Calculations on AgCuGa2Se4 (I-4) with DFT-PBEsol yield an average volume per atom of 22.9 Å^3/atom.

Calculations on CaMg2Rh (Pnma) with DFT-r2SCAN yield an average volume per atom of 21.8 Å^3/atom.

Calculations on NbRu5Al4 (P4/mmm) with DFT-r2SCAN yield an average volume per atom of 13.8 Å^3/atom.

Calculations on Ga5PAs2Sb2 (I-4m2) with DFT-HSE06 yield an average volume per atom of 24.7 Å^3/atom.

With DFT-r2SCAN, we obtain for Ir3Ge (I4/mcm) an average volume per atom of 14.3 Å^3/atom.

With HISS+SOC, we obtain for IrPdPtAgO6 (R3) an average volume per atom of 11.2 Å^3/atom.

With MACE-MPA-0 (machine-learned potential), we obtain for Co3Pt3Ni (R3m) an average volume per atom of 13.4 Å^3/atom.

With AM05, we obtain for Sr3Ta2O8 (R-3m) an average volume per atom of 15.5 Å^3/atom.

With DFT-HSE06, we obtain for Ra2GeO4 (I4/mmm) an average volume per atom of 15.8 Å^3/atom.

Calculations on SrCaCu4Al6 (P6/mmm) with DFT-r2SCAN yield an average volume per atom of 17.4 Å^3/atom.

With DFT-HSE06, we obtain for BaCa3Ge2 (Pmc21) an average volume per atom of 31.2 Å^3/atom.

With DFT-HSE06, we obtain for Sr2La2CoTe2O12 (R-3) (remark: doubtful: two programs disagree under PBEsol) an average volume per atom of 13.1 Å^3/atom.